Calculated properties

The (11-20) surface of YIr2O6 [P-31m] (5.2 Å film) was studied in LDA (remark: not the ground state), where its density of states within about 0.2 eV of the Fermi level equals 0.980 states/eV per atom and its largest spin moment on one atom equals 0.000 μB.
the PtSeTe (010) surface [P2_1/m] (3.9-Å-thick slab) was studied in AM05 (remark: doubtful), where its density of states within about 0.2 eV of the Fermi level equals 0.481 states/eV per atom.
the Y2HfP3 (110) surface [I4/mmm] (13.6-Å-thick slab) was studied in rMS-RPBEl, where its density of states within about 0.2 eV of the Fermi level equals 0.261 states/eV per atom.
the PtCu2 (10-10) surface [P-3m1] (11.6-Å-thick slab) was studied in LDA, where its density of states within about 0.2 eV of the Fermi level equals 0.495 states/eV per atom.
Within r2SCAN+SOC, the ScHfCu (110) surface [I4mm] (4.4-Å-thick slab) is found to have a density of states within about 0.2 eV of the Fermi level of 0.846 states/eV per atom.
the WCo5Pt6 (010) surface [Cmmm] (17.0-Å-thick slab) was studied in r2SCAN, where its density of states within about 0.2 eV of the Fermi level equals 0.639 states/eV per atom, its spin polarisation near the Fermi level equals -36.57 % and its largest spin moment on one atom equals 2.200 μB.
the Ti2NbRu3 (101) surface [P4/mmm] (8.7-Å-thick slab) was studied in optB88-vdW, where its density of states within about 0.2 eV of the Fermi level equals 0.781 states/eV per atom.
A (0001) film of Y4Ru2Ag (around 8 Å in thickness, indices relative to the ordered structure's axes) was studied in TASK, where its density of states within about 0.2 eV of the Fermi level equals 0.499 states/eV per atom.
the Cu3Ge (10-10) surface [P6_3/mmc] (13.6-Å-thick slab) was studied in PBEsol+D3(BJ), where its density of states within about 0.2 eV of the Fermi level equals 0.339 states/eV per atom.
Within HSE06+D3(BJ), a sheet of ScTe3 [Cmcm] (1 ML) is found to have a density of states within about 0.2 eV of the Fermi level of 0.173 states/eV per atom.
Within PBEsol, the Sb4Se3Te3 (010) surface [Immm] (9.1-Å-thick slab) is found to have a density of states within about 0.2 eV of the Fermi level of 0.480 states/eV per atom.
Within PBEsol, the MoRh2Al (110) surface [P4/mmm] (4.0-Å-thick slab) is found to have a density of states within about 0.2 eV of the Fermi level of 1.077 states/eV per atom.
Within SCAN+rVV10, the Ag4Cu3 (101) surface [I4/mmm] (8.4-Å-thick slab) is found to have a density of states within about 0.2 eV of the Fermi level of 0.297 states/eV per atom.
the AuCu4 (110) surface [I4/m] (16.5-Å-thick slab) was studied in r2SCAN+SOC, where its density of states within about 0.2 eV of the Fermi level equals 0.294 states/eV per atom.
Within HSE12, the Ca3Pd2Au (110) surface [P4/mmm] (9.9-Å-thick slab) (remark: doubtful) is found to have a density of states within about 0.2 eV of the Fermi level of 0.224 states/eV per atom.
the PtNi2Ag3O6 (010) surface [C2/m] (13.5-Å-thick slab) was studied in r2SCAN+rVV10, where its density of states within about 0.2 eV of the Fermi level equals 0.363 states/eV per atom, its spin polarisation near the Fermi level equals 69.98 % and its largest spin moment on one atom equals 1.466 μB.
Within r2SCAN, Sc4Rh2NiGa [R-3m] is found to have a density of states within about 0.2 eV of the Fermi level of 0.547 states/eV per atom.
the RhPt (110) surface [I4_1/amd] (5.4-Å-thick slab) was studied in HSE06, where its density of states within about 0.2 eV of the Fermi level equals 1.109 states/eV per atom.
Within HISS, the (110) surface of FeRh2Al3 [P4/mmm] (4.1 Å film) is found to have a density of states within about 0.2 eV of the Fermi level of 0.407 states/eV per atom, a spin polarisation near the Fermi level of -7.49 % and a largest spin moment on one atom of 2.801 μB.
Within r2SCAN+D4, the BaCaAu2 (110) surface [P4/mmm] (5.3-Å-thick slab) is found to have a density of states within about 0.2 eV of the Fermi level of 0.700 states/eV per atom.
A (100) film of Ba3Sr2Pt (about 9 Å thick (on the ordered crystal's own axes), with La for the outermost Ba) was studied in r2SCAN, where its density of states within about 0.2 eV of the Fermi level equals 1.442 states/eV per atom.
the SrMg3La2 (110) surface [P4/mmm] (8.4-Å-thick slab) was studied in HSE06 (remark: doubtful), where its density of states within about 0.2 eV of the Fermi level equals 0.874 states/eV per atom.
Within TASK, the MgMnRhPt (110) surface [F-43m] (6.5-Å-thick slab) is found to have a density of states within about 0.2 eV of the Fermi level of 0.554 states/eV per atom, a spin polarisation near the Fermi level of 26.42 % and a largest spin moment on one atom of 4.295 μB.
Within HSEsol, the Ti3W3Al2 (10-10) surface [R32] (8.2-Å-thick slab) is found to have a density of states within about 0.2 eV of the Fermi level of 0.594 states/eV per atom.
the Cu8Se (100) surface [I4/mmm] (7.8-Å-thick slab) was studied in optPBE-vdW (remark: doubtful), where its density of states within about 0.2 eV of the Fermi level equals 0.309 states/eV per atom.
Within HSE06, the HfZrGa2 (001) surface [I-4m2] (10.1-Å-thick slab) is found to have a density of states within about 0.2 eV of the Fermi level of 0.271 states/eV per atom.
the YbRu2Ge2 (100) surface [I4/mmm] (10.5-Å-thick slab) was studied in PBEsol (remark: doubtful: the average over energy may be far from the value at the Fermi level itself, and can even change the other way), where its density of states within about 0.2 eV of the Fermi level equals 2.153 states/eV per atom.
the HfCuZn (10-10) surface [P-62m] (5.8-Å-thick slab) was studied in BLYP, where its density of states within about 0.2 eV of the Fermi level equals 1.044 states/eV per atom.
Within r2SCAN+rVV10, the TaIr (001) surface [I4_1/amd] (10.4-Å-thick slab) is found to have a density of states within about 0.2 eV of the Fermi level of 0.732 states/eV per atom.
A sheet of HfSTe [Pm] (number of layers: 2) was studied in rev-vdW-DF2, where its density of states within about 0.2 eV of the Fermi level equals 0.144 states/eV per atom.
the La2CuSn6 (010) surface [Amm2] (4.5-Å-thick slab) was studied in PBEsol (remark: doubtful), where its density of states within about 0.2 eV of the Fermi level equals 0.646 states/eV per atom.
the Ca2MnBiO6 (010) surface [C2/m] (11.1-Å-thick slab) was studied in PBEsol (remark: not the ground state), where its density of states within about 0.2 eV of the Fermi level equals 0.301 states/eV per atom, its spin polarisation near the Fermi level equals 77.97 % and its largest spin moment on one atom equals 2.240 μB.